Crystal, Space group, Method, Remark, Total magnetic moment per atom [μB/atom]
orthorhombic Zn3SbTe2, "Cmc2_1, orthorhombic", r²SCAN+rVV10, -, 0.00
trigonal AcO, "P3m1, trigonal", r²SCAN+rVV10, -, 0.00
Mg4Al6OS12, I-43m, DFT-r2SCAN, -, 0.00
Cu2CdGeTe3Se, Cm, HSE06+D3, -, 0.00
tetragonal LiBaGa2AlN4, "I4/m, tetragonal", r²SCAN+rVV10, -, 0.00
orthorhombic ScTaO4, "Cmmm, orthorhombic", DFT-r2SCAN, -, 0.00
orthorhombic Ti2Nb2Re2HgBi, "Pmma, orthorhombic", DFT-r2SCAN, -, 0.00
MoAlB MAB phase, "Cmcm, orthorhombic", r²SCAN+rVV10, -, 0.00
monoclinic BiO2, "C2/c, monoclinic", DFT-r2SCAN, -, 0.00
triclinic Ba11SrLu23AgO48, "P1, triclinic", DFT-r2SCAN, -, 0.00
rhombohedral Mn2Co2Ni2SnGe, "R-3m, rhombohedral", DFT-r2SCAN, -, 1.32
trigonal MgCuGaSn3As6, "P3m1, trigonal", r²SCAN+rVV10, -, 0.00
tetragonal KHg4In2, "I4/mmm, tetragonal", DFT-r2SCAN, -, 0.00
monoclinic Mg4TiMo3O12, "Cm, monoclinic", DFT-r2SCAN, -, 0.00
Zr6Sn2C, Fm-3m, DFT-r2SCAN, -, 0.00
ZnAl2GeSb4, I-42m, r²SCAN+rVV10, -, 0.00
trigonal InTe2, "P-3m1, trigonal", rev-vdW-DF2, -, 0.00
trigonal Cs3NaW2S8, "P-3m1, trigonal", HSE06+D3, -, 0.00
monoclinic RhBiSb, "P2_1/c, monoclinic", rev-vdW-DF2, -, 0.00
hexagonal MoCoP, "P-62m, hexagonal", DFT-r2SCAN, the magnetic order is undecided, 0.07
angelellite (Fe4O3(AsO4)2), -, DFT-r2SCAN, -, 0.00
Nb7Ru6B8, Pm, DFT-r2SCAN, the magnetic order is undecided, 0.02
hexagonal NaPt3AgB, "P6/mmm, hexagonal", DFT-r2SCAN, -, 0.00
hexagonal La4Cu3Si3Br, "P-6m2, hexagonal", DFT-r2SCAN, the magnetic order is undecided, 0.11